Simulation summary

Calculations on the etch step (*O)2SiF2 + Cl2(g) → (*O)SiClF2 + *OCl (Cl2 breaking the Si-O back bond; once the site has reacted with 1 HF) on α-quartz SiO2(10-10) with 7.6 vicinal silanols per nm² (1.31 nm² cell) with rev-vdW-DF2//r2SCAN+rVV10 (remark: r2SCAN+rVV10 missed its lab check on barriers; a lower path may exist) yield an activation barrier relative to the adsorbed reactants of 2.86 eV, a barrier height relative to the separated reactants of 2.52 eV, an E$_{a}$,rev of 0.58 eV and an E$_{a}$,overall (largest value of later-state energy minus earlier-state energy) of 2.86 eV.